DFT results

O-deficient site (V_O) with added N close to the a-Al2O3/a-InGa3Zn2O8 interface, within non-crystalline InGa3Zn2O8, 1.1 Å from interface no. 1
functional: HISS
remark: one site in one model; a metastable level in HSE06; includes a wider rearrangement of the stack; an unsure charge correction; its depth differs with its charge; the same calculation in HSE06 missed its lab check
(+4/+3) charge transition level above the VBM of amorphous InGa3Zn2O8: 2.23 eV